First-principles data

Within DFT-PBEsol, Y2ScAlN4 in R3m is found to have a lowest Γ-point phonon frequency excluding acoustic modes (imaginary reported as negative) of 117.0 cm-1.
S substituting for Se (next to 2 Hf and 1 Sn) in HfSnSe4 in P2/m (1 in 16) was studied in PBE+D3(BJ), where its unit-cell parameter a equals 5.991 Å, its unit cell dimension b equals 3.754 Å, its c lattice constant equals 6.666 Å, its average nearest-neighbor distance at the 3-coordinate dopant site equals 2.588 Å and its relative change in mean atomic volume equals -0.621 %.
TaVC in P3m1, No. 156 was studied in WC, where its calculated electronic band gap equals 0.0 eV.
Within PET-OMat-S (machine-learned potential), MoNiSi in F-43m is found to have a volume per atom of 15 Å^3/atom.
Within DFT-PBEsol, Nb-site Sn (site 4 of 5) in Zr2TaNb5N5 in Pmm2, No. 25 (on 1 of 10 sublattice sites) is found to have a ΔE_sub of 3.9 eV.
Within EAM (force field), the (110) facet of NiFe in P4mm, No. 99 (3.5 Å slab) is found to have a surface energy per unit area of 1.7 J m⁻².
In-site Hf (site 2 of 2) in In2GaSb3 in P3m1, No. 156 (on 1 of 8 sublattice sites) was studied in DFT-r2SCAN, where its unit-cell parameter a equals 4.538 Å, its c lattice constant equals 11.17 Å, its average nearest-neighbor distance at the 4-coordinate dopant site equals 2.786 Å and its relative change in mean atomic volume equals -0.110 %.
Within DFT-r2SCAN, TiN in I4/mmm, No. 139 ((001) biaxial strain, ε∥ = +3%) is found to have an average DOS within approximately ±0.4 eV of the Fermi level of 0.443 states/eV per atom.
Within DFT-PBEsol, the (010) facet of PtNiSi2 in Pmc2_1, No. 26 (17.6 Å slab) (remark: doubtful: it includes the strain energy of another functional's geometry) is found to have a surface energy per unit area of 2.5 J m⁻².
A two-dimensional crystal of BiSbSTe2 in R3m, No. 160 (2L) was studied in DFT-HSE06 (remark: doubtful), where its valence band maximum below the vacuum level equals 6.2 eV.
The (001) facet of MnP-type NiGe (8.8 Å slab) was studied in SevenNet-l3i5 (machine-learned potential), where its surface energy per unit area equals 1.0 J m⁻².
Within DFT-PBEsol, a two-dimensional crystal of ordered Hf0.5Zr0.5S0.5SeTe0.5 is found to have an E_mix (reference: Hf2SSe2Te and Zr2SSe2Te sheets of the same type) of -0.716 meV per atom.
Within DFT-PBE, a two-dimensional crystal of ordered HfPtSe1.5S0.5Te2 is found to have an average nearest-neighbour interatomic distance of 2.599 Å, a unit-cell parameter a of 7.713 Å, a unit cell dimension b of 12.72 Å, an average distance from S to its 3 nearest neighbors of 2.530 Å and an average distance from Se to its 3 nearest neighbors of 2.635 Å.
Within MACE-MPA-0 (machine-learned potential), Be3ZnO4 in Amm2, No. 38 is found to have an E_form of -2.4 eV per atom.
AgCu2Sn in P-6m2, No. 187 was studied in DFT-PBEsol, where its volume per atom equals 17 Å^3/atom.
Within DFT-PBE, the (111) surface of Cu2O in Pn-3m (12.4 Å film) is found to have an average nearest-neighbour interatomic distance of 1.859 Å, a slab thickness between the outermost nuclei of 11.30 Å and a shortest interatomic contact of 1.833 Å.